MgCdZnSe2S (C2, monoclinic) / PET-OMat-S (machine-learned potential) / bulk modulus: 51 GPa
AgAuSn2Sb2 (P-4m2, tetragonal) / GGA-PBEsol / bulk modulus: 71 GPa
RuRhFe2P4 (Pm, monoclinic) / GGA-PBEsol / bulk modulus: 228 GPa
lanthanum lutetium oxide (LaLuO3) (C2/m, monoclinic) / MACE-MPA-0 (machine-learned potential) / bulk modulus: 119 GPa
TiCr2O6 (P-31m, trigonal) / MACE-MPA-0 (machine-learned potential) / bulk modulus: 182 GPa
NiSn2 (Fm-3m, cubic) / GGA-PBEsol (remark: doubtful: the k-mesh, or the interpolation on it, may be too coarse) / bulk modulus: 94 GPa
TiFeCuAl (F-43m, cubic) / EAM (force field) / bulk modulus: 92 GPa
ordered LaP0.2As0.8 (Immm, orthorhombic) / PET-OMat-S (machine-learned potential) / bulk modulus: 64 GPa
SrMg2I6 (C2/m, monoclinic) / SevenNet-l3i5+D3(BJ) (machine-learned potential) / bulk modulus: 15 GPa
1T-platinum(IV) sulfide / DFT-LDA (remark: doubtful: it relaxed to a cell whose proportions differ from the given one's by over 8%) / bulk modulus: 86 GPa
InGa2P2As (Imm2, orthorhombic) / r²SCAN / bulk modulus: 75 GPa
Ag9Cu (P2/m, monoclinic) / PET-OMat-S (machine-learned potential) / bulk modulus: 89 GPa